First-principles data

r²SCAN+rVV10 run on α-cristobalite SiO2(101) at a hydroxyl coverage of 4.9 nm⁻² (one OH per silanol Si), reaction O-H* + SiMe(NMe2)3 → O-SiMe(NMe2)2* + HNMe2 (first ligand exchange), 1.63 nm² cell finished: highest occupied level of the slab (before the step, relative to vacuum) = -8.31 eV, lowest unoccupied level of the slab (before the step, relative to vacuum) = -1.60 eV, highest occupied level of the slab (after the step, with any gaseous product gone, relative to vacuum) = -5.25 eV, lowest unoccupied level of the slab (after the step, with any gaseous product gone, relative to vacuum) = -1.29 eV